ordered Ta0.5Nb0.5Fe3 (space group No. 123)
functional: r²SCAN
remark: doubtful: it includes the strain energy of another functional's geometry
NbFe3–TaFe3 mixing energy (Pm-3m endmembers as reference): 0.096 meV per atom